Simulation summary

crystal	space group	theory	reflectivity for light of wavelength 450 nm [%]	reflectivity for light of wavelength 550 nm [%]	reflectivity for light of wavelength 633 nm [%]	reflectivity for light of wavelength 650 nm [%]
BaAu2Sn2	P4/nmm, #129	r2SCAN	49	50	55	55
zinc blende mercury selenide	F-43m, #216	r2SCAN+rVV10	32	35	32	31